Q: What does GGA-PBEsol give for orthorhombic Zn2CdMgS4 in Amm2, no. 38 (+3.6% equibiaxial strain in (010))?
A: The harmonic mean of the directional hole effective masses is 0.398 m0, the strain energy is 19.59 meV/atom and the avg. in-plane stress (+ = tension) is 4.153 GPa.

Task: estimate the MACE-MPA-0 (machine-learned potential) result for hexagonal Sn2W in P6_422, no. 181.
Answer: bulk modulus K 102 GPa

Task: estimate the GGA-PBEsol result for cubic barium dihydride in Fm-3m, no. 225.
Answer: computed minimum direct energy gap 1.741 eV

Task: estimate the PET-MAD-S 1.6 (machine-learned potential) result for monoclinic Li3Os4Si3 in C2/m, no. 12.
Answer: bulk modulus K 170 GPa

Task: estimate the PET-OMat-S+D3(BJ) (machine-learned potential) result for monoclinic ordered In0.75Ga0.25Se in Cm, no. 8 ([010] axis strained uniaxially by +1.2%).
Answer: strain energy 0.712 meV/atom and uniaxial stress (+ tensile, − compressive) 0.661 GPa

Task: estimate the revPBE result for Cu3Au-type Cu3Pt (with the lattice vectors of PtNi3) (remark: doubtful).
Answer: mean Fermi speed 6.017 10⁵ m/s

Q: What does GGA-PBEsol give for orthorhombic SnZr2SiO8 in Pmmm, no. 47?
A: The harmonic mean of the directional hole effective masses is 2.194 m0.

Task: estimate the GGA-PBE result for Mn2AlO4 in Imma.
Answer: enthalpy of formation -1.98 eV atom⁻¹

Task: estimate the PET-OMAD-S (machine-learned potential) result for Ge9Si in I-4m2 (remark: without LO-TO splitting).
Answer: highest Γ-point phonon frequency 380 cm⁻¹

Task: estimate the PBE+D3(BJ) result for trigonal Al2Ga2Sb3P in P3m1, no. 156 (+1.5% equibiaxial strain in (0001)) (remark: doubtful: it includes the strain energy of another functional's geometry).
Answer: strain energy 2.019 meV/atom

Q: What does GGA-PBEsol give for monoclinic NiMnO2 in C2/m, no. 12?
A: The magnetization M is 0.00 μB per atom.

Task: estimate the GGA-PBEsol result for tetragonal ZrGeN2 in P4/mmm, no. 123.
Answer: average DOS within approximately ±0.2 eV of the Fermi level 0.389 states/eV per atom, mean Fermi speed 6.979 10⁵ m/s, VRH shear modulus G 81.74 GPa, VRH Young's modulus 215.2 GPa, elastic stiffness constant C11 340.1 GPa and elastic stiffness constant C12 140.8 GPa